Computed values

Crystal  Symmetry  Case  Functional  Remark  Result
Cs1 Li1 N2 Sn1  P-4m2  -  DFT (PBEsol)  doubtful  harmonic average of the effective mass of holes over crystal directions 1.510 m0
TiSi2O6  C222  -  DFT (PBEsol)  -  harmonic average of the effective mass of holes over crystal directions 2.126 m0
O6 W1 Y2  Aea2  constrained to the Bi2WO6 lattice  DFT (PBEsol)  doubtful  harmonic average of the effective mass of holes over crystal directions 1.791 m0
ordered CdS0.6Se0.4  R3m  -  vdW-DF2  -  harmonic average of the effective mass of holes over crystal directions 0.148 m0
H1 Li1 O7 P2 Zn1  P-1  -  DFT (PBE)  doubtful  harmonic average of the effective mass of holes over crystal directions 5.657 m0
ordered BiOCl0.75Br0.25  Amm2  under biaxial strain of -3% in the (001) plane  vdW-DF2  doubtful  harmonic average of the effective mass of holes over crystal directions 1.028 m0
Al1 Ga1 In1 P3  Cm  -  DFT (r2SCAN)  -  harmonic average of the effective mass of holes over crystal directions 0.291 m0
GaScBN3  P3m1  -  DFT (r2SCAN)  -  harmonic average of the effective mass of holes over crystal directions 0.698 m0
Ba1 O6 Pb1 Zr2  Pm  -  DFT (PBE)  -  harmonic average of the effective mass of holes over crystal directions 0.684 m0
Ca1 Ge2 O5  P-1  ε_[010] = -1.5%, uniaxial  DFT (PBE)  -  harmonic average of the effective mass of holes over crystal directions 2.682 m0; elastic strain energy 0.009 meV per atom; uniaxial stress σ (positive in tension) -0.122 GPa
ordered In0.5Ga0.25Al0.25N  Cm  ε_[100] = +1.5%, uniaxial  AM05  -  harmonic average of the effective mass of holes over crystal directions 0.233 m0; elastic strain energy 2.359 meV per atom; uniaxial stress σ (positive in tension) 3.982 GPa
ordered Zn3Mo0.5W0.5N4  Pm  under biaxial strain of +0.5% in the (010) plane  DFT (r2SCAN)  -  harmonic average of the effective mass of holes over crystal directions 1.412 m0; elastic strain energy 0.483 meV per atom; mean in-plane stress σ∥ (positive = tensile) 1.257 GPa